Calculated properties

According to SevenNet-0 (machine-learned potential), YScAl2N4 in Cm, monoclinic (remark: without LO-TO splitting) has a highest optical phonon frequency at Γ of 695 cm^-1. According to MACE-MPA-0 (machine-learned potential), KYZr2O6 in P4/mmm, tetragonal (remark: without LO-TO splitting) has a highest optical phonon frequency at Γ of 802 cm^-1. According to PET-OMat-S (machine-learned potential), ordered W0.75Mo0.25O3 in I4mm, tetragonal (remark: without LO-TO splitting) has a highest optical phonon frequency at Γ of 996 cm^-1. According to PET-OMat-S (machine-learned potential), CaGaGeH in P3m1, trigonal (remark: without LO-TO splitting) has a highest optical phonon frequency at Γ of 1159 cm^-1. According to PBEsol, Ag2S in Cmcm, orthorhombic (+2.4% biaxial strain in (100), no Poisson relaxation) (remark: without LO-TO splitting) has a highest optical phonon frequency at Γ of 309 cm^-1. At the PET-MAD-S 1.6+D3(BJ) (machine-learned potential) level, Bi2S3 in R-3m, rhombohedral (+0.75% (0001) biaxial strain) (remark: without LO-TO splitting) shows a highest optical phonon frequency at Γ of 271 cm^-1. At the PBEsol level, Ba2TiPbO6 in Fm-3m, cubic (remark: without LO-TO splitting) shows a highest optical phonon frequency at Γ of 722 cm^-1. At the RPBE level, a two-dimensional crystal of MoS2 (-1.2% equibiaxial in-plane strain) (remark: without LO-TO splitting) shows a highest optical phonon frequency at Γ of 456 cm^-1.